Computed values

The reaction SiH3Cl(g) → SiH3* + Cl* (dissociative adsorption; the two halves go to facing atoms of two dimer rows) at whichever two nearby dimer atoms give the lowest path (bare Si and bare Si) on clean Si(001) 2×1 (slab model with a 2.36 nm² lateral cell) was studied in RPBE//r2SCAN+rVV10 (remark: not checked against measurements), where its adsorption energy before reaction (negative if bound) equals 0.14 eV and its reaction energy (from the separated reactants to the product, at the best site found) equals -1.66 eV.
Within ωB97M-V//r2SCAN+rVV10 with a CCSD(T) cluster correction, the etch step (*O)Si(CH3)3 + SF4(g) → (*O)SiF(CH3)2 + CH3(SF3)(g) (SF4 replacing CH3) on methyl-capped low-cristobalite SiO₂(101) with 2.4 trimethylsiloxyl groups and 2.4 OH per nm² (periodic surface cell, 1.63 nm² in area) (remark: not checked against measurements) is found to have an adsorption energy before reaction (negative if bound) of -0.34 eV, a reaction energy (from the separated reactants to the separated products) of -2.03 eV and a reaction energy (from the separated reactants to the adsorbed products, before desorption) of -2.64 eV.